DFT results

We ran HSE06 hybrid DFT on tetragonal Ca2CuFeO3Se (100) (No. 129) (d_slab = 5.7 Å) and found that its calculated band gap is 0.00 eV.
We ran HISS on a Ta_{Nb} center (site 3 of 7) in orthorhombic Nb13Ti3 (No. 38) (sublattice concentration 1/26) (remark: doubtful: the cells may differ in a second way, such as a distortion that only some of them made, so their differences needn't come from the stated change) and found that its density of states within about 0.4 eV of the Fermi level is 0.965 states/eV per atom.
We ran DFT (PBEsol) on monoclinic lead zirconium oxide (110) (No. 14) (d_slab = 8.7 Å) and found that its surface energy is 0.81 J/m².
We ran DFT (PBEsol) on a W_{Nb} center in monoclinic bismuth orthoniobate (No. 15) (sublattice concentration 1/4) and found that its substitution energy is 2.77 eV.
We ran r2SCAN meta-GGA on an Al_{Ga} center in cubic AuCa2Ga (No. 225) (sublattice concentration 1/8) and found that its density of states within about 0.4 eV of the Fermi level is 0.546 states/eV per atom.
When rhombohedral AlO6ScY2 (No. 148) is calculated with HSE06 hybrid DFT, the calculated widest gap near the Fermi level is 6.059 eV and the calculated gap between filled and empty levels is 6.059 eV.
When a freestanding sheet of orthorhombic GeTaTe4 (No. 36) (1L) is calculated with r2SCAN+D3(BJ), the cleavage energy is 0.39 J/m².
When a V_{La}^0 center in tetragonal As3Ca2La4N2 (No. 139) (supercell of 33 atoms) is calculated with DFT (PBEsol), the density of states within about 0.4 eV of the Fermi level is 0.139 states/eV per atom.
We ran PBEsol+D3(BJ) on a Bi_{Sn} center (site 2 of 2) in orthorhombic ordered Sn0.5Ge0.5O2 (No. 47) (sublattice concentration 1/6) and found that its calculated gap between filled and empty levels is 0.000 eV.
When orthorhombic ordered PbSe0.375Te0.625 (No. 25) is calculated with RS-DDH+SOC, the calculated widest gap near the Fermi level is 0.258 eV and the calculated gap between filled and empty levels is 0.258 eV.
When the (110) surface of Fr2NaAlCl6 (Fm-3m) (14.6 Å film) is calculated with r2SCAN+rVV10 (remark: doubtful: it includes the strain energy of another functional's geometry), the surface energy is 0.34 J/m².
When rhombohedral ordered In0.5Ga0.5F3 (11-20) (No. 148) (d_slab = 10.3 Å) is calculated with PET-MAD-S 1.6 (machine-learned potential), the surface energy is 0.83 J/m².
When the (110) surface of Cu2SiS3 (Cmc21) (16.3 Å film) is calculated with r2SCAN+D4, the ionization energy is 5.37 eV.
We ran r2SCAN+D3(BJ) on Ti2NbP (Cmcm) and found that its calculated band gap is 0.00 eV.
When a V_{Au}^0 center in tetragonal ordered Mg1.5Zn0.5Au (No. 123) (supercell of 24 atoms) is calculated with HSE06 hybrid DFT, the density of states within about 0.4 eV of the Fermi level is 0.254 states/eV per atom.
When a neutral Mn vacancy in ZrMnFeP2 (I-4m2) (25-atom cell) is calculated with PBEsol+DMFT, the largest lasting moment of a d shell in the paramagnet is 0.292 μB and the largest instantaneous moment of a d shell is 1.839 μB.